Simulation summary

When the band of the bend of OH bonded to Hf and Si (one mode per cell) at the reacting site after the step O-H* + HfCl4 → O-HfCl3* + HCl on α-cristobalite SiO2(101) surface with 4.9 single silanol groups per nm² (A_cell = 1.6 nm²) is calculated with PBEsol (remark: such values missed their lab check in r2SCAN+rVV10; the product may have lower forms), the harmonic vibrational wavenumber ν̃ is 1152 cm^-1.
When the band of the antisymmetric Si-O stretch of O bonded to two Si (one mode per cell) at the reacting site after the step O-H* + SiMe3(NMe2) → O-SiMe3* + HNMe2 on Si(100)-2×1 saturated with one OH and one H per dimer (OH groups aligned on one side of the row) (A_cell = 1.2 nm²) is calculated with r²SCAN+rVV10 (remark: the product may have lower forms), the harmonic vibrational wavenumber ν̃ is 1034 cm^-1 and the harmonic vibrational frequency upon H-to-D isotopic substitution is 1034 cm^-1.
We ran rev-vdW-DF2 on the band of the scissor of NH2 bonded to Si (2 modes per cell) at the reacting site before the step N-H* + SiMe2(NMe2)2 → N-SiMe2(NMe2)* + HNMe2 on β-Si3N4(0001) with surface densities of 6.0 nm⁻² for NH2 and 6.0 nm⁻² for NH (A_cell = 1.5 nm²) (remark: such values missed their lab check in r2SCAN+rVV10) and found that its intensity-weighted average harmonic wavenumber is 1480 cm^-1.
We ran r²SCAN on the Zr_{Hf}–N_{i} complex in monoclinic HfO2 (P21/c) (charge +3, C1 symmetry, local vibrational mode: the highest of 2) (remark: its lab check passed, but had no case like this; the structure may be metastable in r2SCAN) and found that its ω_harm is 1029 cm^-1, its harmonic mode frequency ω (96-site supercell, Brillouin zone sampled at one point) is 1029 cm^-1 and its harmonic LVM frequency (defect nitrogen as ¹⁵N instead of ¹⁴N) is 1004 cm^-1.